DFT results

Q: What does r2SCAN+U give for AgNiAuF6 in P-31c, #163?
A: The mean onsite force constant of the silver atoms is 71 N/m, the mean onsite force constant of the nickel atoms is 220 N/m, the mean onsite force constant of the gold atoms is 320 N/m and the mean onsite force constant of the fluorine atoms is 91 N/m.

Task: estimate the r2SCAN+rVV10 result for SiSb in C2/m, #12 (remark: without LO-TO splitting).
Answer: maximum zone-center phonon frequency (no LO-TO splitting) 486 1/cm

Q: What does r2SCAN+rVV10 give for LaAgMgTe3 in P2_1/m, #11 (300 K)?
A: The third-order anharmonic force in classically sampled thermal configurations as a percent of the harmonic force is 22, the percentage of the inverse lifetime of heat-carrying phonons due to four-phonon collisions is 9 and the Wigner coherence term as a percentage of total κL is 16.

Q: What does DFT (r2SCAN) give for YMgScS4 in Imma, #74?
A: The mean onsite force constant of the yttrium atoms is 155 N/m, the mean onsite force constant of the magnesium atoms is 90 N/m, the mean onsite force constant of the scandium atoms is 129 N/m and the mean onsite force constant of the sulfur atoms is 114 N/m.

Q: What does DFT (r2SCAN) give for FeOSe in P21/c?
A: The shortest O–Se bond length is 1.93 Å and the shortest Fe–O bond length is 2.10 Å.

Q: What does r2SCAN+SOC give for MgSn2O3 in Pnma, #62?
A: The ratio of electrical conductivity to relaxation time at 600 K without doping is 3.1e-05 ×10¹⁸ per Ω m s and the ratio of electrical conductivity to relaxation time at 900 K without doping is 0.0032 ×10¹⁸ per Ω m s.

Task: estimate the r2SCAN+rVV10 result for SrAl2As2 in R-3m, #166 (600 K).
Answer: median phonon mean free path for heat conduction 19 nm, κ-weighted median phonon speed 2.5 km/s and median relaxation time of heat-carrying phonons 8.0 ps

Q: What does DFT (r2SCAN) give for FeRh2Se4 in C2/m, #12 (600 K)?
A: The median speed of the phonons responsible for heat conduction along the hardest heat-flow direction is 1.2 km/s and the κ-weighted median phonon lifetime for transport along the least conductive direction is 3.3 ps.

Task: estimate the DFT (r2SCAN) result for Mo2Si in I4/mcm, #140.
Answer: Drude plasma frequency in the a direction 4.0 eV and c-axis plasma frequency 6.2 eV

Task: estimate the DFT (r2SCAN) result for Sm3GaO6 in Cmc2_1, #36.
Answer: optical permittivity ε_opt 3.97, ε_ion 9.90, index of refraction (n) 1.99, birefringence 0.034, below-bandgap Fresnel reflectance 0.110 and electronic part of the polarisability (αel) 16.9 Å³ per formula unit

Q: What does DFT (r2SCAN) give for LaMg2Ni in Cmcm, #63?
A: The ρ (I ∥ a) at 300 K is 36 μΩ-cm, the resistivity ρb at T = 300 K is 110 μΩ-cm and the c-axis resistivity at 300 K is 56 μΩ-cm.

Task: estimate the DFT (r2SCAN) result for LiNbO3-type lithium metatantalate (300 K).
Answer: median phonon mean free path for heat conduction 20 nm, κ-weighted median phonon speed 3.1 km/s and median relaxation time of heat-carrying phonons 6.3 ps